PBE run on MgCd2ZnSO3 (Pm) finished: mean separation ⟨d⟩ between oxygen and its 2 closest neighbors = 2.042 Å, mean separation ⟨d⟩ between sulfur and its 2 closest neighbors = 2.368 Å
PBEsol run on monoclinic BPS₂O₂ (C2, No. 5) finished: mean separation ⟨d⟩ between oxygen and its 2 closest neighbors = 1.522 Å, mean separation ⟨d⟩ between sulfur and its 2 closest neighbors = 1.985 Å